{"compound": "α-quartz SiO2", "space_group": "P3221", "system": "interstitial P", "method": "r2SCAN with HSE06 band edges", "remark": "a lower state may be missing", "ZPL position for electron capture by a center of charge +1 [eV]": 4.57, "lattice reorganization energy λ (e⁻ capture, initial q = +1) [eV]": 3.07, "avg. phonon energy (e⁻ capture at q = +1) [meV]": 58, "classical energy barrier to non-radiative electron capture by the defect in charge state +1 [eV]": 0.18, "emission FWHM at 300 K for electron capture in charge state +1 [eV]": 1.11}
{"compound": "monoclinic hafnium dioxide", "space_group": "P2_1/c, #14", "system": "scandium substitutional on hafnium, charge +1, spin 1, about C1 symmetry, nucleus: O with 2 Hf at 2.04 to 2.07 Å and 1 Sc at 2.16 Å, 2.56 Å from the atom with the most spin", "method": "hybrid DFT (HSE06)", "remark": "a lower, rearranged state exists", "p-orbital spin population in the atom's PAW sphere [electrons]": 0.078}
{"compound": "isolated zinc adatom on an unsupported 2H-MoS2 monolayer", "method": "r2SCAN+rVV10", "remark": "such values missed their lab check", "charge-state transition level (0/+1) referenced to the VBM [eV]": 0.35, "charge-state transition level (0/+1) under the CBM [eV]": 1.42, "CTL (+1/0) w.r.t. vacuum [eV]": -5.81}
{"compound": "alpha-Al2O3", "space_group": "R-3c", "system": "C on Al's site next to Zr on Al's site, charge -1, spin 1/2, about C1 symmetry, nucleus: Zr with 7 O at 1.91 to 2.82 Å and 1 C at 2.24 Å, part of the defect, 2.24 Å from the atom with the most spin", "method": "hybrid DFT (HSE06)", "remark": "this charge is never the stable one", "quadrupolar coupling constant of ⁹¹Zr [MHz]": -64.2, "asymmetry parameter η": 0.43, "Voronoi atomic spin population ρ [electrons]": 0.082, "site-projected net spin of s character (PAW sphere) [electrons]": 0.010, "p-orbital spin population in the atom's PAW sphere [electrons]": 0.003, "d-orbital spin population in the atom's PAW sphere [electrons]": 0.063}